With r²SCAN molecular dynamics, we obtain for the recoil ejection of W from the surface of pristine W(110) after an uptake of 4.7 Cl atoms nm⁻² (W given 13.31 eV along the outward surface normal, 10 W-W and 2 W-Cl bonds to the rest of the surface, Δz = 1.83 Å below the highest atom, 0.85 nm² cell, 0 K, single run) a kinetic energy of the W along the normal (at 15.08 fs) of 11.56 eV, a kinetic energy of the W along the normal (at 31.74 fs) of 8.09 eV, a kinetic energy of the W along the normal (at 47.96 fs) of 6.27 eV, a kinetic energy of the W along the normal (at 70.16 fs) of 4.68 eV, a kinetic energy of the W along the normal (at 95.94 fs) of 3.25 eV and a kinetic energy of the W along the normal (at 122.73 fs) of 2.26 eV.